Computed values

compound & symmetry & method & unit cell dimension a [angstrom] & unit-cell edge length b [angstrom] & c lattice constant [angstrom] & density [g/cm^3] & nearest-neighbor distance averaged over all atoms [angstrom] & conventional-cell β [degrees] \\
\hline
monoclinic MgSn$_{2}$O$_{3}$ & P2$_{1}$/m & PBE & 4.390 & 4.013 & 10.78 & 5.517 & 2.106 & 100.9 \\